Simulation summary

1. hexagonal NbSeS (space group P6$_3$mc, no. 186): r²SCAN+rVV10 E$_f$ -1.12 eV/atom
2. triclinic C$_{15}$H$_{18}$N$_2$O (space group P1, no. 1): r²SCAN+rVV10 mean Bader effective charge Q$_B$ of C 0.16 e, mean Bader effective charge Q$_B$ of H 0.06 e, mean Bader effective charge Q$_B$ of O -1.08 e, mean Bader effective charge Q$_B$ of N -1.21 e
3. cubic HgCu$_3$Rb$_4$F$_{12}$ (space group Im-3m, no. 229): r²SCAN+U volume magnetization μ$_{0M}$ 0.039 T
4. Cr2FeC2 (space group Cmcm): r²SCAN Fe–C nearest-neighbor distance 1.95 angstrom, Cr–C nearest-neighbor distance 1.96 angstrom
5. monoclinic Ta$_2$Te$_2$Se (space group C2/m, no. 12): r²SCAN+rVV10 wavelength of the dip in R(λ) 720 nm, reflectance at the dip 32 %
6. tetragonal SnCu$_2$CaS$_4$ (space group I-42m, no. 121): r²SCAN+SOC spin splitting of the valence band 15 meV, valence-band linear Rashba/Dresselhaus spin-splitting coefficient 0.18 eV Å, spin-orbit-induced spin splitting in the conduction band 0.00 meV
7. tetragonal Ga$_2$InTe$_4$ (space group I-42m, no. 121): r²SCAN+rVV10 real part of the dielectric constant at a wavelength of 633 nm 10, imaginary relative permittivity (2nk) at 633 nm 1.9
8. monoclinic AuAgSe$_2$ (space group C2/m, no. 12): r²SCAN calculated band-gap energy (incl. SOC) 0.00 eV
9. hexagonal IrNiHf (space group P6$_3$/mmc, no. 194): r²SCAN Hf–Ni nearest-neighbor distance 2.50 angstrom, shortest Ir–Ir distance 2.72 angstrom
10. rhombohedral ZnZrPN (space group R-3m, no. 166): HSE06 calculated bandgap 0.61 eV
11. monoclinic Pt$_2$Y$_3$Ca$_2$ (space group C2/m, no. 12): r²SCAN reflectivity for light of wavelength 450 nm 46 %, reflectivity for light of wavelength 550 nm 56 %, reflectivity for light of wavelength 633 nm 59 %, reflectivity for light of wavelength 650 nm 59 %
12. Rb4Ac3ScS8 (space group R-3m): r²SCAN+rVV10 volume per atom 30.4 A^3/atom
13. orthorhombic CsHSi$_2$O$_5$ (space group Pnma, no. 62): r²SCAN shifted to the HSE06 gap direct absorption edge (α = 1 μm⁻¹) 7.38 eV, calculated absorption onset relative to the band gap 0.78 eV, direct absorption edge (α = 10 μm⁻¹) 8.66 eV, α$_{direct}$ at λ = 589 nm 0.00 per μm, ideal solar cell efficiency for a 0.5 μm thick absorber with direct absorption only 0.0 %
14. orthorhombic Co$_2$Hf$_7$As$_2$ (space group Imm2, no. 44): r²SCAN mean Hf Bader volume 16.4 Å^3, mean Co Bader volume 21.5 Å^3, mean As Bader volume 24.6 Å^3
15. Cu2Al2Te3S (space group C2): r²SCAN+rVV10 shifted to the HSE06 gap n$_b$(589 nm) 3.01, refractive index at 16° from [001] at a wavelength of 589 nm 3.04, n(589 nm) at 42° from the a axis 3.06
16. monoclinic Ag$_2$SrSiF$_8$ (space group P2/m, no. 10): r²SCAN m$_e$* 0.61 m_0